Calculations on an O atom (bonded to 2 In and 1 Zn; 3.94 Å from the defect) at interstitial H (charge -1; as a hydroxyl; nearest metals Zn at 2.3 Å, Zn at 2.4 Å, In at 2.5 Å, In at 2.7 Å and In at 3.3 Å) in amorphous In-Ga-Zn oxide (In:Ga:Zn = 2:1:2) with r2SCAN meta-GGA (remark: not checked against measurements; a learned potential made the glass; metals trap two of the electrons, and in HSE06 such forms are almost never as stable as charge +1; includes a lasting rearrangement of the glass; without the cell's charged background, about 0.2 eV higher per unit of positive charge; with the core hole its sign may differ) yield an initial-state O 1s binding-energy shift (relative to its element's mean in the defect-free film) of -0.46 eV and an initial-state O 1s binding-energy shift (relative to the same atom without the defect) of 0.18 eV. Calculations on an O atom (bonded to 4 In; 3.85 Å from the defect) at an O vacancy holding one H (charge +1; as H on metal; the missing O was bonded to 4 In; nearest metals In at 2.0 Å, In at 2.1 Å, In at 2.4 Å, In at 2.4 Å and In at 3.7 Å) in amorphous In2O3 with r2SCAN meta-GGA (remark: not checked against measurements; a learned potential made the glass; without the cell's charged background, about 0.2 eV higher per unit of positive charge; with the core hole its sign may differ) yield an initial-state O 1s binding-energy shift (relative to its element's mean in the defect-free film) of 0.40 eV and an initial-state O 1s binding-energy shift (relative to the same atom without the defect) of 0.03 eV. With r2SCAN meta-GGA, we obtain for an O atom (bonded to 1 In and 2 Ga; 2.92 Å from the defect) at an O vacancy holding two H (charge 0; as two H on metals; the missing O was bonded to 2 In and 1 Ga; nearest metals Ga at 1.9 Å, In at 2.0 Å, In at 2.5 Å, Zn at 3.1 Å and Ga at 3.4 Å) in InGaZnO4 quenched into the amorphous state at 3 K ps⁻¹ (remark: not checked against measurements; a learned potential made the glass; with the core hole its sign may differ) an initial-state O 1s binding-energy shift (relative to its element's mean in the defect-free film) of 0.16 eV and an initial-state O 1s binding-energy shift (relative to the same atom without the defect) of 0.04 eV. With r2SCAN meta-GGA, we obtain for an O atom (bonded to 3 In; 3.84 Å from the defect) at an O vacancy (charge 0; the missing O was bonded to 4 In; nearest metals In at 1.9 Å, In at 2.0 Å, In at 2.6 Å, In at 2.6 Å and In at 3.6 Å) in amorphous oxide with a metal composition of In:Ga:Zn = 3:1:1 (remark: not checked against measurements; a learned potential made the glass; with the core hole its sign may differ) an initial-state O 1s binding-energy shift (relative to its element's mean in the defect-free film) of -0.13 eV and an initial-state O 1s binding-energy shift (relative to the same atom without the defect) of -0.06 eV. Calculations on an O atom (bonded to 2 In and 1 Ga; 3.05 Å from the defect) at interstitial H (charge -1; as H on metal; nearest metals Zn at 1.6 Å, In at 2.0 Å, In at 3.3 Å, Ga at 3.4 Å and In at 3.6 Å) in amorphous oxide with a metal composition of In:Ga:Zn = 2:2:1 with r2SCAN meta-GGA (remark: not checked against measurements; a learned potential made the glass; usually not the lowest form at this charge; includes a lasting rearrangement of the glass; without the cell's charged background, about 0.2 eV higher per unit of positive charge; with the core hole its sign may differ) yield an initial-state O 1s binding-energy shift (relative to its element's mean in the defect-free film) of -0.28 eV and an initial-state O 1s binding-energy shift (relative to the same atom without the defect) of -0.14 eV. With r2SCAN meta-GGA, we obtain for an O atom (bonded to 2 In, 1 Ga and 1 Zn; 3.43 Å from the defect) at interstitial H (charge +1; as a hydroxyl; nearest metals Zn at 2.3 Å, In at 2.6 Å, In at 2.7 Å, In at 2.7 Å and Zn at 3.0 Å) in amorphous oxide with a metal composition of In:Ga:Zn = 5:1:3 (remark: not checked against measurements; a learned potential made the glass; without the cell's charged background, about 0.2 eV higher per unit of positive charge; with the core hole its sign may differ) an initial-state O 1s binding-energy shift (relative to its element's mean in the defect-free film) of 0.64 eV and an initial-state O 1s binding-energy shift (relative to the same atom without the defect) of 0.03 eV. With r2SCAN meta-GGA, we obtain for an O atom (bonded to 1 In and 2 Ga; 3.25 Å from the defect) at an O vacancy holding two H (charge +2; as one H on metal and a hydroxyl; the missing O was bonded to 1 In, 2 Ga and 1 Zn; nearest metals Ga at 1.7 Å, Ga at 2.2 Å, In at 2.4 Å, Zn at 2.5 Å and Zn at 3.6 Å) in amorphous oxide with a metal composition of In:Ga:Zn = 1:2:1 (remark: not checked against measurements; a learned potential made the glass; without the cell's charged background, about 0.2 eV higher per unit of positive charge; with the core hole its sign may differ) an initial-state O 1s binding-energy shift (relative to its element's mean in the defect-free film) of -0.02 eV and an initial-state O 1s binding-energy shift (relative to the same atom without the defect) of 0.17 eV. Calculations on an O atom (bonded to 1 Ga and 2 Zn; to 1 Ga and 3 Zn without the defect; 2.95 Å from the defect) at an O vacancy holding one H (charge +1; as H on metal; the missing O was bonded to 2 Ga and 1 Zn; nearest metals Zn at 1.9 Å, Ga at 2.1 Å, Ga at 2.2 Å, Ga at 3.2 Å and Zn at 3.2 Å) in amorphous Ga-Zn-O with Ga:Zn = 1:1 with r2SCAN meta-GGA (remark: not checked against measurements; a learned potential made the glass; without the cell's charged background, about 0.2 eV higher per unit of positive charge; with the core hole its sign may differ) yield an initial-state O 1s binding-energy shift (relative to its element's mean in the defect-free film) of -0.23 eV and an initial-state O 1s binding-energy shift (relative to the same atom without the defect) of -0.42 eV. Calculations on an O atom (bonded to 2 In and 2 Zn; 3.06 Å from the defect) at an O vacancy (charge 0; the missing O was bonded to 1 In, 1 Ga and 1 Zn; nearest metals Ga at 1.5 Å, In at 1.7 Å, Zn at 2.0 Å, Ga at 3.1 Å and Zn at 3.5 Å) in amorphous oxide with a metal composition of In:Ga:Zn = 2:1:1 with r2SCAN meta-GGA (remark: not checked against measurements; a learned potential made the glass; with the core hole its sign may differ) yield an initial-state O 1s binding-energy shift (relative to its element's mean in the defect-free film) of 0.27 eV and an initial-state O 1s binding-energy shift (relative to the same atom without the defect) of -0.11 eV. With r2SCAN meta-GGA, we obtain for an O atom (bonded to 2 In and 1 Ga; 3.06 Å from the defect) at an O vacancy holding one H (charge -1; as H on metal; the missing O was bonded to 2 In and 1 Ga; nearest metals Ga at 1.8 Å, In at 2.2 Å, In at 2.2 Å, Ga at 3.4 Å and In at 3.5 Å) in amorphous In-Ga-Zn oxide (In:Ga:Zn = 2:3:1) (remark: not checked against measurements; a learned potential made the glass; it may ionize in a larger cell; metals trap two of the electrons, and in HSE06 such forms are almost never as stable as charge +1; includes a lasting rearrangement of the glass; without the cell's charged background, about 0.2 eV higher per unit of positive charge; with the core hole its sign may differ) an initial-state O 1s binding-energy shift (relative to its element's mean in the defect-free film) of -0.22 eV and an initial-state O 1s binding-energy shift (relative to the same atom without the defect) of 0.04 eV. Calculations on an O atom (bonded to 2 In and 2 Zn; 3.97 Å from the defect) at interstitial H (charge -1; as H on metal; nearest metals Zn at 1.8 Å, Zn at 1.9 Å, In at 2.1 Å, Zn at 2.9 Å and Zn at 3.0 Å) in amorphous In-Zn-O with In:Zn = 1:3 with r2SCAN meta-GGA (remark: not checked against measurements; a learned potential made the glass; usually not the lowest form at this charge; without the cell's charged background, about 0.2 eV higher per unit of positive charge; with the core hole its sign may differ) yield an initial-state O 1s binding-energy shift (relative to its element's mean in the defect-free film) of -0.11 eV and an initial-state O 1s binding-energy shift (relative to the same atom without the defect) of -0.06 eV. With r2SCAN meta-GGA, we obtain for an O atom (bonded to 1 In, 2 Ga and 1 Zn; 2.70 Å from the defect) at interstitial H (charge -1; as H on metal; nearest metals Ga at 1.6 Å, Zn at 2.1 Å, Ga at 2.6 Å, Zn at 2.7 Å and Ga at 3.1 Å) in amorphous oxide with a metal composition of In:Ga:Zn = 1:1:2 (remark: not checked against measurements; a learned potential made the glass; usually not the lowest form at this charge; without the cell's charged background, about 0.2 eV higher per unit of positive charge; with the core hole its sign may differ) an initial-state O 1s binding-energy shift (relative to its element's mean in the defect-free film) of 0.49 eV and an initial-state O 1s binding-energy shift (relative to the same atom without the defect) of -0.10 eV.